Computed values

Crystal, Space group, Theory, Frequency of the strongest IR mode [cm^-1], IR intensity of the most intense mode [km/mol], sum of infrared (IR) band intensities [km/mol], Highest polar LO phonon frequency [cm^-1]
NaAlSiO4, P213, r2SCAN, 973, 1351, 4278, 1163
monoclinic PtSnS4, C2/m, r²SCAN+rVV10 and r²SCAN, 267, 281, 1249, 343
La3FeInS7, P63, r²SCAN and HSE06, 173, 1606, 5874, 371
orthorhombic iodic acid (HIO3), P212121, r²SCAN+rVV10 and r²SCAN, 3121, 1957, 5140, 3182